DFT results

With HISS, we obtain for hexagonal SrNiO3 (P63/mmc) (+3% uniaxial strain along [1-100], other dimensions held) a computed minimum direct band gap of 3.897 eV.